{"compound": "YAgSeS", "space_group": "P21", "method": "r2SCAN+SOC", "undoped conductivity over relaxation time (best conducting, 900 K) [×10¹⁸ per Ω m s]": 0.00071, "undoped conductivity over relaxation time (second, 900 K) [×10¹⁸ per Ω m s]": 0.00055, "undoped conductivity over relaxation time (third, 900 K) [×10¹⁸ per Ω m s]": 0.00046}
{"compound": "Bi4Ti3O12", "space_group": "Cc", "method": "r2SCAN meta-GGA", "remark": "without LO-TO splitting", "highest zone-center phonon frequency [cm-1]": 861}
{"compound": "RbScCr2O8", "space_group": "C2/m", "system": "hole transport", "method": "r2SCAN+SOC", "Seebeck coefficient at 300 K (doping 1e+18 per cm³) [μV/K]": 683, "Seebeck coefficient at 300 K (doping 1e+19 per cm³) [μV/K]": 485, "Seebeck coefficient at 300 K (doping 1e+20 per cm³) [μV/K]": 289, "Seebeck coefficient at 300 K (doping 1e+21 per cm³) [μV/K]": 109}
{"compound": "Y3WB7", "space_group": "Cmcm", "system": "electrons", "method": "r2SCAN+SOC", "remark": "The undoped crystal's own electrons and holes change the coefficient by 10 μV/K or more up to 10²¹ per cm³ at 300 K, up to 10²¹ at 600 K and up to 10²¹ at 900 K, and the second set's often at heavier doping and lower temperature too. Those values hang on the overlap, and on giving electrons and holes the same relaxation time. r2SCAN can close a real gap. HSE06 gives these bands no gap", "Seebeck coefficient at 900 K (doping 1e+18 per cm³) [μV/K]": -6, "Seebeck coefficient at 900 K (doping 1e+19 per cm³) [μV/K]": -7, "Seebeck coefficient at 900 K (doping 1e+20 per cm³) [μV/K]": -10, "Seebeck coefficient at 900 K (doping 1e+21 per cm³) [μV/K]": -34}
{"compound": "GaAl2As3", "space_group": "Cc", "method": "r2SCAN meta-GGA", "strongest Raman line [cm-1]": 252, "strongest Raman line percent of area": 13, "strongest Raman line efficiency [×10⁻⁹ per cm per sr]": 180, "total Raman efficiency [×10⁻⁹ per cm per sr]": 1400, "mean electronic permittivity": 9.15}
{"compound": "Ag2MgSnS4", "space_group": "I-4", "method": "r2SCAN meta-GGA", "vibrational free energy (50 K) [meV/atom]": 33, "vibrational free energy (100 K) [meV/atom]": 28, "vibrational free energy (200 K) [meV/atom]": 6, "vibrational free energy (298 K) [meV/atom]": -26, "vibrational free energy (600 K) [meV/atom]": -167, "vibrational free energy (1000 K) [meV/atom]": -412}
{"compound": "BaAs2P", "space_group": "C2/m", "method": "r2SCAN+SOC", "remark": "The undoped crystal's own electrons and holes change the coefficient by 10 μV/K or more up to 10¹⁸ per cm³ at 600 K and up to 10¹⁹ at 900 K, and the second set's often at heavier doping and lower temperature too. Those values, of which some even have their sign reversed, hang on the gap, and on giving electrons and holes the same relaxation time. r2SCAN usually makes a gap too narrow. HSE06 gives these bands a gap of 0.91 eV", "undoped Seebeck coefficient (third, 300 K) [μV/K]": 342, "undoped Seebeck coefficient (third, 600 K) [μV/K]": 56, "undoped Seebeck coefficient (third, 900 K) [μV/K]": -95}
{"compound": "Ca2BiTaO6", "space_group": "Cmc21", "system": "at T = 300 K", "method": "r2SCAN meta-GGA", "cubic forces at classical thermal displacements percent of harmonic": 16, "four phonon percent of heat carrying phonons scattering": 21, "tunnelling percent of conductivity": 38}